First-principles data

Pt2Al3 (space group P-3m1), free-standing 2.08 nm thick (0001) film, 20 atomic layers, both faces Al-terminated and cut 0.97 Å above the next Pt layer, 300 K, current along [1-100] | PBEsol + non-self-consistent spin-orbit coupling on rescaled r2SCAN geometries (remark: not checked against measurements) | ballistic conductance per width (Fermi level shifted by -0.2 eV): 13.9 G₀/nm | ballistic conductance per width (Fermi level shifted by -0.1 eV): 13.0 G₀/nm | ballistic conductance per width (Fermi level shifted by +0.1 eV): 11.3 G₀/nm | ballistic conductance per width (Fermi level shifted by +0.2 eV): 10.8 G₀/nm
C (space group Fd-3m, No. 227), substitutional cobalt, charge +1 | HSE06 (partly with r2SCAN force constants) + T-matrix (remark: not checked against measurements; from a small supercell, whose images affect the defect strongly) | lowest resonant phonon-scattering frequency (sharp or broad, from the scattering phase shifts): 7.9 THz
4H-SiC (space group P63mc), vanadium (V, which isn't a vacancy) on Si's site next to interstitial H, 4H polytype, charge 0, spin 1, on the quasi-cubic site of Si, about Cs symmetry, nucleus: Si with 4 C at 1.85 to 1.93 Å, 2.76 Å from the atom with the most spin | r2SCAN on HSE06 geometries (remark: the isotropic part lacks core polarization) | isotropic ²⁹Si hyperfine coupling a: -21.1 MHz | axial ²⁹Si hyperfine coupling b (A∥ = a + 2b): -0.86 MHz
hydroxylated (001) face of monoclinic-phase HfO2 bearing 7.6 bridging OH groups per square nanometer, surface Hf atom (bonded to 6 O, and to Cl of the adsorbate; 1.1 Å below the adsorbate-free surface's top heavy atom) beside the adsorbed product of the step O-H* + O-HfCl3* → (O)2HfCl2* + HCl (earlier: HfCl4 binds at O-H and loses Cl as HCl), coverage 0.95 per nm² | HSE06 ΔSCF on r2SCAN+rVV10 geometries (remark: its lab check passed, but had no case like this; its calibration, in a metal, may not carry over; the product may have lower forms; less sure for a transition metal in a compound) | core-level Hf 4f7/2 binding energy (from the vacuum level of the adsorbate-free surface, calibrated to one measured line): 21.88 eV
non-crystalline In–Ga–Zn oxide with [In]:[Ga]:[Zn] = 1:2:1, Zn atom (neighbours O at 1.94, 1.95, 2.02 and 2.05 Å; nearest metal Ga at 2.97 Å; 2.21 Å from the defect) at interstitial H (charge +1; as a hydroxyl; nearest metals Zn at 2.2 Å, Zn at 2.6 Å, Ga at 2.7 Å, Ga at 2.8 Å and In at 2.9 Å) | DFT-r2SCAN (remark: such values missed their lab check; a learned potential made the glass) | quadrupole coupling C_Q of ⁶⁷Zn: 18.7 MHz | field-gradient asymmetry η: 0.67
ZnInGaO4 (space group R3m), Sr on Zn's site, ordered model, neutral | HSE06 (partly with r2SCAN force constants) + T-matrix (remark: not checked against measurements; the real, disordered material conducts heat much less well) | lowest resonant phonon-scattering frequency (sharp or broad, from the scattering phase shifts): 2.2 THz
surface reaction CoH(PF3)4_ads → CoH(PF3)3_ads + PF3_ads over Co(0001) | harmonic transition-state theory on optB88-vdW//rev-vdW-DF2 (remark: the same calculation in rev-vdW-DF2 missed its lab check on barriers; it probably has a faster way to split; the saddle is mainly another motion than the bond's breaking) | log10 of the forward rate constant in s⁻¹ (200 °C): 6.8 | log10 of the forward rate constant in s⁻¹ (300 °C): 7.7 | log10 of the forward rate constant in s⁻¹ (400 °C): 8.4 | log10 of the backward rate constant in s⁻¹ (300 °C, per site at unit coverages): -10.9 | log10 of the reaction probability per collision from the gas (300 °C): -3.4
ordered Ga0.5Al0.5Sb (space group P-4m2, No. 115), bismuth on the aluminum site, an ordered alloy | DFT-HSE06 (remark: spin-orbit coupling matters here, and is left out) | transition level above valence band (+1/0): 0.59 eV | transition level below conduction band (+1/0): 0.50 eV
precursor complex in the gas-phase ligand metathesis of PtF6 with In(CH3)3 giving Pt(CH3)F5 and In(CH3)2F, triplet | ωB97X-D3(BJ) | entropy at 298 K and 1 bar relative to the separated reactants: -136.6 J/(mol K) | F-In distance (additional bond between the two reactants): 2.14 Å | F-In Mayer bond order (additional bond between the two reactants): 0.43 | total Hirshfeld charge on the first reactant's atoms: -0.87 e | net spin population on the first reactant's atoms: 0.05
monolayer of MoS2, then modified (S replaced by Cl: 1.4 per nm²), recoil ejection of Mo from the surface, kick along the outward normal to the Mo atom, which has 5 Mo-S and 1 Mo-Cl bonds to the surface and lies 1.77 Å below the highest atom, 1.40 nm² cell at 0 K | PBEsol on r2SCAN geometries (remark: not checked against measurements) | frozen-atom removal energy (to take neutral Mo far away with every atom frozen): 12.73 eV
β-Ga2O3, rhenium on the gallium site, on the Ga site with 6 O neighbours at a mean 2.00 Å, net spin 2 μB at charge +2 and 3 μB at charge +1 | DFT-HSE06 | transition level above valence band (+2/+1): 1.79 eV | transition level below conduction band (+2/+1): 2.42 eV
non-crystalline In–Ga–Zn oxide with [In]:[Ga]:[Zn] = 10:1:1, O atom (bonded to 3 In and 1 Zn at 1.95 to 2.52 Å), defect-free, quenched sample 5 | DFT-r2SCAN (remark: such values missed their lab check; a learned potential made the glass) | quadrupole coupling C_Q of ¹⁷O: -2.89 MHz | field-gradient asymmetry η: 0.16
zircon-type ZrSiO4, missing oxygen atom adjacent to lanthanum on the zirconium site, charge 0, spin 1/2, about Cs symmetry, nucleus: Si with 3 O at 1.61 to 1.62 Å, with the most spin | DD-PBE0 on HSE06 geometries (remark: this charge is never the stable one; the isotropic part lacks core polarization) | isotropic ²⁹Si hyperfine coupling a: -525 MHz | axial ²⁹Si hyperfine coupling b (A∥ = a + 2b): -43.0 MHz
amorphous Hf2Si2O5N2, reaction Hf-N + HCl → Hf-Cl + H-N of one molecule with one Hf-N bond, at one 2.41 Å bond picked as typical, with the attacked Hf bonded to 5 O and 3 N, and the leaving N to 2 Si and 2 Hf at angles of 90°, 97° and 129° to the bond | r2SCAN+rVV10 (remark: a learned potential made the glass; the molecule falls apart with no barrier; the attacked bond doesn't fully break) | calculated gap of the cell at Γ (in the product): 3.36 eV
V_As near the interface of coherently strained In0.5Al0.5As on In0.5Ga0.5As(001), 6.6 Å into the In0.5Ga0.5As from interface 1, at a site bonded to 2 Ga + 2 In, Fermi level at the VBM of In0.5Ga0.5As, against grey As | DFT-r2SCAN (remark: one site in one model; not checked against measurements) | formation energy (charge +3): 3.30 eV | formation energy (charge +1): 2.26 eV | formation energy (charge 0): 2.77 eV | formation energy (charge -2): 4.10 eV
W2C (space group P-31m, No. 162), manganese on the tungsten site, rich limits set by the pure elements or spontaneous vacancies, ignoring other compounds | RPBE on r2SCAN geometries (remark: not checked against measurements) | solution energy (W-rich, Mn from bulk Mn): -0.05 eV | solution energy (C-rich, Mn from bulk Mn): -0.10 eV